Calculated properties

[PBEsol] ZrTiO4 (C2/m), (100) surface, 12.2 Å film: EA = 3.82 eV